DFT results

the reaction Ir(MeCp)(cod)* → Ir(cyclo[C(CH2)CHCHCHCH])(cod)* + H* on Ir(211) precovered with 5.5 H per nm², 1.82 nm² cell, cod: 1,5-cyclooctadiene | optB88-vdW//rev-vdW-DF2 (remark: the same calculation in rev-vdW-DF2 missed its lab check on clean surfaces' barriers; an adsorbate's ring lies on the surface, and has nearly left its metal; the barrier may be far too high, as the path may not begin at the reactant's lowest pose) | E$_a$ from the adsorbed reactant: 0.99 eV
elementary step CH$_3$CH$_2$I* ⟶ C$_2$H$_5$* + I* on a Ru(0001) surface precovered with 2,3-dimethylbutadiene at 1.3 nm⁻², 1.59 nm² cell, dmbd: 2,3-dimethylbutadiene | rev-vdW-DF2 (remark: this method missed its lab check on clean surfaces' barriers; further bonds break past the saddle) | E$_a$ from the adsorbed reactant: 0.16 eV | reverse barrier height, E$_b$,rev, from products at infinite separation on the surface: 1.66 eV
reaction Rh(C2H4)2(acac)* → Rh(CH3C(O)CHC(CH2)O)(C2H4)2* + H* on Rh(211) precovered with 5.6 CH3 per nm², 1.78 nm² cell, acac: acetylacetonate | optB88-vdW//rev-vdW-DF2 (remark: the same calculation in rev-vdW-DF2 missed its lab check on clean surfaces' barriers) | E$_a$ from the adsorbed reactant: 0.80 eV | apparent activation energy relative to the gas-phase reactant: -0.26 eV
reaction Al(Cp)* → Al* + (Cp)* on Al-terminated NiAl(100) | RPBE//rev-vdW-DF2 (remark: an adsorbate's ring lies on the surface, and has nearly left its metal; the barrier may be far too high, as the path may not begin at the reactant's lowest pose) | E$_a$ from the adsorbed reactant: 0.51 eV
reaction MoH2(EtCp)2* → MoH2(cyclo[C(CH2CH2)CHCHCHCH])(EtCp)* + H* on Mo(110) precovered with 9.1 H per nm², periodic surface cell of 1.75 square nanometres | r2SCAN+rVV10//rev-vdW-DF2 (remark: the same calculation in rev-vdW-DF2 missed its lab check on clean surfaces' barriers; an adsorbate's ring lies on the surface, and has nearly left its metal) | E$_a$ from the adsorbed reactant: 0.95 eV
reaction Ru(CH$_3$NC(CH$_3$)NCH$_2$)* → Ru* + CH$_3$NC(CH$_3$)NCH$_2$* on Al/Ru-terminated RuAl(110) | RPBE//rev-vdW-DF2 (remark: the saddle has no imaginary mode on a rigid slab) | E$_a$ from the adsorbed reactant: 1.08 eV
the reaction SiBr3CH3* → SiBr3* + CH3* on Si/Ti-terminated C54-TiSi2(131) (axes a < b < c) | optB88-vdW//rev-vdW-DF2 (remark: the same calculation in rev-vdW-DF2 missed its lab check; only an estimate, as no saddle converged; further bonds break past the saddle) | E$_a$ from the adsorbed reactant: 0.56 eV | apparent activation energy relative to the gas-phase reactant: -0.70 eV
reaction NiCp2* → Ni(cyclo[CCHCHCHCH])(Cp)* + H* on Al-terminated Ni2Al3(10-11) | optB88-vdW//rev-vdW-DF2 (remark: the same calculation in rev-vdW-DF2 missed its lab check) | E$_a$ from the adsorbed reactant: 1.33 eV | apparent activation energy relative to the gas-phase reactant: -0.63 eV